{"compound": "ScSb3Se2Te4", "space_group": "R3m", "method": "r2SCAN+rVV10", "a-axis lattice constant [Å]": 4.152, "lattice parameter c [Å]": 60.41, "mass density [g/cc]": 5.957, "mean NN distance [Å]": 2.932}
{"compound": "Li₂TlGaTe₄", "space_group": "I4̄", "system": "-2% uniaxial strain parallel to [001]", "method": "PBEsol+D3(BJ)", "volume [A^3/atom]": 29.7}
{"compound": "Cu₃AsS₄", "space_group": "I4̄2m", "system": "+1% uniaxial strain parallel to [100]", "method": "HSE03", "strain energy per atom [meV per atom]": 0.330, "uniaxial stress (tension positive) [GPa]": 0.588}
{"compound": "HfNi2As2", "space_group": "P-3m1", "method": "PBEsol+DMFT", "largest long-lived d-shell local moment in the paramagnetic state [μ_B]": 0.065, "largest equal-time local magnetic moment of any d shell [μ_B]": 0.992, "ratio of the quasiparticle effective mass to the band mass": 1.240}
{"compound": "BaMgZnGa₂", "space_group": "I4̄m2", "system": "-1% uniaxial strain parallel to [110]", "method": "r²SCAN", "volume [A^3/atom]": 23.6}
{"compound": "BaRhPO₆", "space_group": "P312", "method": "GGA-PBEsol", "formation energy [eV atom⁻¹]": -1.83}
{"compound": "MgCu₂Se₂", "space_group": "P3̄m1", "method": "HSE", "lowest optical phonon frequency at Γ (imaginary shown as negative) [cm^-1]": 88.93}
{"compound": "CaSnTe₂", "space_group": "R3̄m", "method": "HLE17", "electron band mass [m0]": 0.27}
{"compound": "MgHgZn₂Se₄", "space_group": "P4̄m2", "method": "r2SCAN50", "calculated minimum direct band gap [eV]": 4.000}
{"compound": "Pt₅Sn", "space_group": "P1̄", "method": "optB88-vdW", "volume [A^3/atom]": 16.7}
{"compound": "Ag₆Si", "space_group": "C2/m", "method": "SG4", "formation energy [eV atom⁻¹]": 0.04}
{"compound": "SrScIn", "space_group": "P4/nmm", "method": "HSE", "volume [A^3/atom]": 32.5}
{"compound": "Ti₂AgIn", "space_group": "P4/mmm", "method": "GGA-PBEsol", "lowest optical phonon frequency at Γ (imaginary shown as negative) [cm^-1]": 109.6}
{"compound": "CaAlLaGa", "space_group": "F4̄3m", "system": "at the lattice parameters of CaMgLaGa", "method": "PBEsol+D3", "density of states within about 0.2 eV of the Fermi energy [states/eV per atom]": 0.772, "mean carrier speed at the Fermi energy [10⁵ m/s]": 4.506}
{"compound": "RbBrCl₂", "space_group": "R3̄m", "system": "at the lattice parameters of CsBrCl₂", "method": "TASK", "calculated band gap [eV]": 3.15}
{"compound": "SrCuGe₃", "space_group": "I4mm", "method": "HSE", "formation energy [eV atom⁻¹]": -0.31}
{"compound": "Ti₃NiPd₂Ge₃", "space_group": "Amm2", "system": "+4.5% axial strain along [100] at fixed cross-section", "method": "r²SCAN", "lowest optical phonon frequency at Γ (imaginary shown as negative) [cm^-1]": 75.03}
{"compound": "Cu₃Al", "space_group": "Pmm2", "method": "MACE-MPA-0 (machine-learned potential)", "volume [A^3/atom]": 12.6}
{"compound": "Ca₂Sn₃Al", "space_group": "Cm", "system": "at the lattice parameters of Ca₂Ga₃Al", "method": "GGA-PBEsol", "lowest optical phonon frequency at Γ (imaginary shown as negative) [cm^-1]": 60.80}
{"compound": "AgTaCl₆", "space_group": "R3̄", "system": "under 1 GPa", "method": "HISS", "calculated minimum direct band gap [eV]": 3.778}
{"compound": "Cu4SnPbTe6", "space_group": "Cm", "method": "GGA-PBEsol", "density of states within about 0.4 eV of the Fermi energy [states/eV per atom]": 0.381}
{"compound": "AgI₃", "space_group": "R3̄m", "method": "HSE", "calculated band gap [eV]": 1.11}
{"compound": "Ca₄Ir₂InGaN₂", "space_group": "I4/mmm", "method": "GGA-PBEsol", "density of states within about 0.4 eV of the Fermi energy [states/eV per atom]": 0.451, "highest Γ-point phonon frequency of the simulation cell [cm^-1]": 884.0}
{"compound": "Zr₆Al₂GaC₃", "space_group": "C2/m", "method": "PET-OMAD-S (machine-learned potential)", "lowest optical phonon frequency at Γ (imaginary shown as negative) [cm^-1]": 93.13}